Simulation summary

[r²SCAN] amorphous form of InGaZnO4, Ga atom (bonded to 5 O; to 6 O without the defect; 3.40 Å from the defect) at interstitial H (charge +1; as a hydroxyl; nearest metals Zn at 2.2 Å, Zn at 2.4 Å, Zn at 2.7 Å, In at 2.7 Å and In at 2.9 Å) (remark: not checked against measurements; a learned potential made the glass; without the cell's charged background, about 0.2 eV higher per unit of positive charge; with the core hole its sign may differ): Ga 1s binding energy shift without final-state effects, relative to the Ga average in the defect-free film = 0.45 eV, initial-state Ga 1s core-level shift (CLS) from the same atom's binding energy in the pristine structure = 0.53 eV
[transition-state theory on HSE06-D3(BJ)//r2SCAN+rVV10] amorphous SiO2 with 4.1 OH/nm², reaction [C4H10O3P]* + Ru(tmm)(CO)3 → [C4H10O3P]Ru(tmm)(CO)2* + CO (Ru(tmm)(CO)3 = tricarbonyl(trimethylenemethane)ruthenium) at a full inhibitor layer of butylphosphonic acid (bound by BuPO3H2 + OH* → PC4H10O3* + H2O; 3.4 per nm²), 1.45 nm² cell, gas at 10 Pa (remark: not checked against measurements; one patch of a glass that a learned potential made; the slab has a lower form; with estimated vibrations): Arrhenius desorption energy E_des of the gaseous product, T = 250 °C = 0.33 eV, decadic logarithm of the rate constant for release of the gaseous product from the surface in s⁻¹ at 250 °C = 12.0
[r2SCAN+rVV10] Ru(0001) with 4.0×10¹⁴ cm⁻² F adsorbed on the terrace, etch step *RuO2 + *F → RuO2F(g) (the Ru is an adatom, and takes F from the terrace), 1.01 nm² cell (remark: a structure isn't fully relaxed; the saddle covers only part of the step): ΔE_ZPE for the forward barrier, taken from the beginning of the path = -0.01 eV
[transition-state theory on r2SCAN+rVV10] Si(100)-2×1 with both atoms of every dimer capped by a single H, reaction Si-H* + AlEt3 → Si-AlEt2* + C2H6 (ligand exchange on a hydrogen-ended surface), 1.18 nm² cell (remark: not checked against measurements): log10 of the rate constant in s⁻¹ from the adsorbed state at 100 °C = 2.0, log10 of the rate constant in s⁻¹ from the adsorbed state at 200 °C = 4.2, log10 of the rate constant in s⁻¹ from the adsorbed state at 300 °C = 5.7, log10 of the rate constant in s⁻¹ from the adsorbed state at 400 °C = 6.7
[r2SCAN+rVV10] SiMe3F adsorbed on bare Mo(110), coverage 0.89 per nm², intact (remark: at best metastable, as a reacted form is lower in r2SCAN+rVV10): net Bader charge of the adsorbate = -0.07 e, ΔΦ_ads = -1.01 eV
[DD-r2SCAN] hafnium oxide (Pca2_1), complex formed by Si replacing Hf and Mg replacing Hf, in its lowest form at each charge (remark: not checked against measurements): relaxation volume of the defect with charge -3, electron chemical potential at the VBM = 6.9 Å³, defect relaxation volume in charge state -3 at EF = E_CBM = 1.5 Å³
[RPBE on r2SCAN+rVV10 geometries] one Ru atom on defect-free freestanding single-layer 1T-TiS2 (remark: not checked against measurements; assumes that the spin changes freely): barrier to cross the sheet from its landing position = 1.33 eV, barrier to cross the sheet from its most stable binding site = 1.58 eV